GaNi4La (space group P-6m2)
functional: phonons alone in PBEsol, at 300 K
electron mean free path λ (300 K): 5.9 nm

Pd2Ca2Li (space group Immm)
functional: phonons alone in PBEsol, at 300 K
electron mean free path λ (300 K): 24.5 nm

NiCaSi3 (space group I4mm)
functional: phonons alone in PBEsol, at 300 K
electron mean free path λ (300 K): 9.5 nm

K3H (space group P-3m1)
functional: phonons alone in PBEsol, at 300 K
electron mean free path λ (300 K): 30.1 nm

Ni2ThSi2 (space group I4/mmm)
functional: phonons alone in PBEsol, at 300 K
electron mean free path λ (300 K): 7.6 nm

Al2MgBaSi (space group I4mm)
functional: phonons alone in PBEsol, at 300 K
electron mean free path λ (300 K): 8.4 nm

AuZrHf (space group I4mm)
functional: phonons alone in PBEsol, at 300 K
electron mean free path λ (300 K): 7.4 nm

B2 IrSc
functional: phonons alone in PBEsol, at 300 K
electron mean free path λ (300 K): 90.0 nm

ZrTeSe (space group P-3m1)
functional: phonons alone in PBEsol, at 300 K
electron mean free path λ (300 K): 6.0 nm

NiLiGe (space group P4/nmm)
functional: phonons alone in PBEsol, at 300 K
electron mean free path λ (300 K): 6.0 nm

LaNiC2 (space group Amm2)
functional: phonons alone in r²SCAN, at 300 K
electron mean free path λ (300 K): 2.4 nm

AgO (space group P42/mmc)
functional: phonons alone in PBEsol, at 300 K
electron mean free path λ (300 K): 2.3 nm

YRh3C (space group Pm-3m)
functional: phonons alone in PBEsol, at 300 K
electron mean free path λ (300 K): 50.7 nm

Pb3Zr5Se (space group P6_3/mcm)
functional: phonons alone in PBEsol, at 300 K
electron mean free path λ (300 K): 7.2 nm

IrLiSi4 (space group I4/mcm)
functional: phonons alone in PBEsol, at 300 K
electron mean free path λ (300 K): 26.6 nm

AlZnCuLu (space group F-43m)
functional: phonons alone in PBEsol, at 300 K
electron mean free path λ (300 K): 12.5 nm

Bi2Ca (space group Cmcm)
functional: phonons alone in PBEsol, at 300 K
electron mean free path λ (300 K): 7.9 nm

CsCl-type osmium monosilicide
functional: phonons alone in PBEsol, at 300 K
electron mean free path λ (300 K): 41.6 nm

Au2Sr2GeSi (space group P-6m2)
functional: phonons alone in PBEsol, at 300 K
electron mean free path λ (300 K): 5.2 nm

Cu2KS2 (space group I4/mmm)
functional: phonons alone in PBEsol, at 300 K
electron mean free path λ (300 K): 4.9 nm

PtCaSi (space group I4_1md)
functional: phonons alone in PBEsol, at 300 K
electron mean free path λ (300 K): 5.5 nm

CuLa3Cl3 (space group Pm-3m)
functional: phonons alone in PBEsol, at 300 K
electron mean free path λ (300 K): 2.1 nm

Ni3SnSbS2 (space group R-3m)
functional: phonons alone in PBEsol, at 300 K
electron mean free path λ (300 K): 9.7 nm

InPdNi4P (space group P4/mmm)
functional: phonons alone in PBEsol, at 300 K
electron mean free path λ (300 K): 21.8 nm

SrNiN (space group P4/mmm)
functional: phonons alone in PBEsol, at 300 K
electron mean free path λ (300 K): 34.4 nm

La3SiH4 (space group P4/mmm)
functional: phonons alone in PBEsol, at 300 K
electron mean free path λ (300 K): 6.1 nm

V3TiC2As2 (space group P3m1)
functional: phonons alone in PBEsol, at 300 K
electron mean free path λ (300 K): 8.6 nm

Ga5PtSc (space group P4/mmm)
functional: phonons alone in PBEsol, at 300 K
electron mean free path λ (300 K): 6.4 nm

Al2Be2Cu2Co3 (space group I4mm)
functional: phonons alone in PBEsol, at 300 K
electron mean free path λ (300 K): 24.9 nm

Ni2CeLiP2 (space group P-3m1)
functional: phonons alone in PBEsol, at 300 K
electron mean free path λ (300 K): 3.6 nm

Rh2KP2 (space group I4/mmm)
functional: phonons alone in r²SCAN, at 300 K
electron mean free path λ (300 K): 12.7 nm

Ti2CO (space group R-3m)
functional: phonons alone in PBEsol, at 300 K
electron mean free path λ (300 K): 6.6 nm